DFT results

compound; symmetry; theory; X-ray absorption cross section at the first maximum of the oxygen K edge from the Bethe–Salpeter equation [Mb]
(OF2)(PF5); P-1, No. 2; the Bethe-Salpeter equation for an X-ray absorption spectrum (on r2SCAN's bands); 10.26